Calculated properties

Crystal; Symmetry; Case; Method; Remark; Result
gas-phase ligand-exchange reaction SiHCl3 + Zn(C2H5)2 → SiHCl2CH2CH3 + Zn(C2H5)Cl; -; -; PW6B95-D3(BJ)//ωB97X-D3(BJ); not checked against measurements; ΔH‡(298 K) relative to separated reactants on the singlet surface 57.6 kJ/mol
bare Ru(0001) surface; -; HCOOH adsorbed, 1.01 nm² cell; transition-state theory on optB88-vdW//r²SCAN+rVV10; not checked against measurements; "molecular desorption activation energy from the local Arrhenius slope at 250 °C 0.78 eV; log10(k_des/s⁻¹) for molecular desorption at 150 °C 7.4; log10(k_des/s⁻¹) for molecular desorption at 250 °C 9.2; log10(k_des/s⁻¹) for molecular desorption at 350 °C 10.4; log10(k_des/s⁻¹) for molecular desorption at 450 °C 11.2"
corundum (aluminum oxide); -; substitutional Ca impurity at the Al site (CaAl), in its lowest form at each charge; r²SCAN; "the supercell may bias an open shell's anisotropy; not checked against measurements"; "P_min (q = 0), lowest principal value of the elastic dipole tensor Pij (P > 0 for expansion) 16.2 eV; median of the three elastic dipole tensor eigenvalues for the defect with charge 0 (positive when the crystal tends to expand) 20.0 eV; elastic dipole tensor, max. principal value (q = 0, > 0 for expansion) 23.5 eV"
monoclinic hafnia; P2_1/c, no. 14; substitutional F impurity at the O site neighboring a missing O atom (FO–VO), on the O site with 3 Hf neighbours at a mean 2.08 Å and the O site with 3 Hf neighbours at a mean 2.08 Å, net spin 1 μB at charge +2 and 0 μB at charge +1, in a metastable form at charge +1; HSE; "the pair isn't bound at some charges; the host also self-traps holes; such energies were too low in their lab check"; "vertical emission energy for radiative hole capture at charge state +1 2.83 eV; E_abs for hole photoemission to the valence band from q = +2 (vertical) 4.96 eV"
SiH4 on Si-terminated C54-TiSi2(111); -; -; optB88-vdW//rev-vdW-DF2; "the same calculation in rev-vdW-DF2 missed its lab check; a pose with a barely broken bond is lower; some starts fell apart, so it may be short-lived"; adsorption energy E_ads (negative = bound) -0.25 eV
HfO2 in the polar orthorhombic Pca2_1 structure with Al replacing 12.5% and Ce replacing 6.25% of the cations, charge-balanced by vacancies on 3.12% of the O sites; -; stress-free, one quasi-random Hf26Al4Ce2O62 cell, single domain, axis 1 the long one and 3 along the polarization as counted from fluorite; HSE; "not checked against measurements; the polar phase is strongly distorted"; "e33 piezoelectric coefficient -2.74 C m⁻²; e31 piezoelectric coefficient -3.34 C m⁻²; e32 piezoelectric coefficient -2.73 C m⁻²; e15 piezoelectric coefficient -0.43 C m⁻²; e24 piezoelectric coefficient 0.43 C m⁻²"
aqueous oxidation of the Si-C bond of Si(OSiH3)3-CH3 (a cluster model of a low-k organosilicate) by H2O2 with F⁻; -; 3 further explicit waters, etchant at 1 mol/L, its parts already together, multistep oxidation; ωB97M-V/C-PCM//B3LYP-D4; "this method missed its lab check; the change with temperature is unreliable"; log10 of the Eyring rate constant per bond (s⁻¹) at 80 °C and 1 M preassociated etchant -12.6
non-crystalline SiO2 with 1 mol of OH per 6 mol of Si (simulation cell Si36O75H6); -; one Kr atom, at one cell's bottleneck, centred 0.87 Å from the nearest atom of the undisturbed glass, closest contact Kr to H 2.74 Å; r²SCAN+rVV10; "not checked against measurements; the glass is a bond-switching model"; "permeation activation energy EP (maximum along the most favorable pathway through the glass, measured from the free gas) 0.97 eV; diffusion activation energy ED (maximum along the most favourable pathway through the glass, measured from the most stable site) 1.20 eV; zero-point energy correction to the permeation barrier 0.01 eV"